Q: What does PET-OMat-S (machine-learned potential) give for CdZn3S4 (I-42m)?
A: The cell volume per atom is 21.6 Å^3/atom.

Q: What does r²SCAN give for HfZrAg8 (C2/m) (+1.2% axial strain in the [100] direction)?
A: The calculated VBM–CBM gap is 0.00 eV.

Task: estimate the HSE06+D3 result for C13H6Cl2N3O2 (P21/c) (-3% biaxial strain in the (001) plane).
Answer: maximum first-shell N–neighbour separation r_max 1.157 angstrom

Q: What does r²SCAN give for Hf2CrIr (P4/mmm)?
A: The calculated VBM–CBM gap is 0.00 eV.

Task: estimate the r²SCAN+D3(BJ)-ATM result for C5H5ClIAs (P21/m).
Answer: conduction-band effective mass 1.68 m_0

Task: estimate the MACE-MPA-0 (machine-learned potential) result for SrTlAlSe4 (P4/nbm).
Answer: minimum optical phonon frequency ω_min at the Γ point (imaginary modes negative) 38.29 1/cm

Task: estimate the r²SCAN result for Fe3As2O8 (P-1) (under biaxial strain of +2% in the (001) plane, other dimensions fixed).
Answer: net magnetization 0.92 μ_B/atom

Task: estimate the PBEsol result for Ni2AuAl4 (R-3m).
Answer: DOS within ~0.2 eV of EF 0.443 states/eV per atom